Crystal	Case	Theory	E(cation, optimized) − E(cation, neutral geometry) [eV]	Anion energy change on optimisation from the neutral molecule's geometry [eV]
gaseous Mo(CO)5(PF3)	name: pentacarbonyl(trifluorophosphine)molybdenum	ωB97M-V//ωB97X-D3(BJ)	-0.40	-0.40